compound & space group & case & theory & calculated electronic band gap [eV] & measured \\
\hline
Cd$_4$S$_2$SeTe & Cmmm, orthorhombic & - & WC & 0.0 & - \\
Cs$_2$Se$_3$Sn & C2/m, monoclinic & - & r2SCAN & 2.2 & - \\
CoFe$_3$Ni & Fmm2, orthorhombic & - & PBEsol & 0.0 & - \\
Al$_5$Cu$_3$Mn$_3$Zn & P4mm, tetragonal & - & PBE & 0.0 & - \\
γ-GeTe & - & (001) biaxial strain, ε = +1% & rev-vdW-DF2 & 0.5 & unstrained GeTe (R3m): optical gap = 0.8 eV (crystalline, approximate absorption edge, probably Burstein-shifted above the true gap) \\
CdO$_6$Zn$_5$ & Amm2, orthorhombic & - & PBEsol+D3(BJ) & 0.0 & - \\
ClF$_2$NTi$_2$ & Pmmm, orthorhombic & -3% [010] uniaxial strain, lateral dimensions fixed & PBE & 0.0 & - \\
K$_2$NbO$_6$Ta & Fm-3m, cubic & - & RPBE & 1.8 & KTa0.5Nb0.5O3 (alloy): band gap = 3.6 eV \\
As$_3$BGa$_2$ & Imm2, orthorhombic & (010) biaxial strain, ε = -2% & PBE & 0.4 & - \\
AlB2-type TaB2 & P6/mmm & at 4 GPa & PBEsol & 0.0 & TaB2 (P6/mmm) at ambient pressure: band gap = 0 eV (metallic, no gap) \\
Ag$_2$Cu$_3$InSn$_2$ & Pm, monoclinic & uniaxially strained by +2% along [010] & PBEsol & 0.0 & - \\
ordered InP$_{0.2}$As$_{0.8}$ & I-4m2, tetragonal & - & optB88-vdW & 0.0 & - \\